Simulation summary

Crystal & Space group & System & Theory & Result \\
\hline
titanium molybdenum ruthenium nitride Ti₂MoRuN₄ & No. 187 & - & SevenNet-l3i5 (machine-learned potential) & lowest q = 0 optical phonon frequency ν_opt (minus sign if imaginary) -273.5 cm⁻¹ \\
CrMn2Al5 & I4/mmm & - & SevenNet-l3i5 (machine-learned potential) & lowest q = 0 optical phonon frequency ν_opt (minus sign if imaginary) 121.5 cm⁻¹ \\
Ba₂P₂O₇ & No. 12 & - & DFT-PBEsol & lowest q = 0 optical phonon frequency ν_opt (minus sign if imaginary) -41.30 cm⁻¹; photon energy at which the absorption coefficient reaches 10 μm⁻¹ 6.255 eV; reflectivity at 589 nm 7.364 %; optical constant n at 589 nm 1.745; Im(ñ) at 589 nm 0.000; optical constant n at 193 nm 2.131 \\
AgHg2AlSe4 & I-42m & - & PET-OMat-S (machine-learned potential) & lowest q = 0 optical phonon frequency ν_opt (minus sign if imaginary) 23.60 cm⁻¹ \\
BaCa2Zn2MgCd & R3m & - & PET-OMAD-S (machine-learned potential) & lowest q = 0 optical phonon frequency ν_opt (minus sign if imaginary) 49.85 cm⁻¹ \\
intermetallic TiRuRhAl & No. 216 & - & DFT-PBEsol & lowest q = 0 optical phonon frequency ν_opt (minus sign if imaginary) 236.4 cm⁻¹ \\
GaAlPSb & No. 156 & +1.12% [0001]/[112̄0] shear strain & PET-MAD-S 1.6 (machine-learned potential) & lowest q = 0 optical phonon frequency ν_opt (minus sign if imaginary) 61.87 cm⁻¹ \\
calcium palladium hydride Ca₂PdH₄ & No. 139 & - & DFT (LDA) & lowest q = 0 optical phonon frequency ν_opt (minus sign if imaginary) 134.3 cm⁻¹ \\
C₅Cl₂BrI₂N & No. 14 & - & DFT (LDA) & lowest q = 0 optical phonon frequency ν_opt (minus sign if imaginary) 15.76 cm⁻¹ \\
zirconium cobalt germanide ZrCoGe₂ & No. 129 & - & MACE-MPA-0 (machine-learned potential) & lowest q = 0 optical phonon frequency ν_opt (minus sign if imaginary) 85.78 cm⁻¹ \\
intermetallic Sr₃Mg₃In₂Ga & No. 189 & - & DFT-PBEsol & lowest q = 0 optical phonon frequency ν_opt (minus sign if imaginary) 62.11 cm⁻¹ \\
intermetallic VNi₂Al & No. 123 & - & DFT (r2SCAN) & lowest q = 0 optical phonon frequency ν_opt (minus sign if imaginary) 168.9 cm⁻¹ \\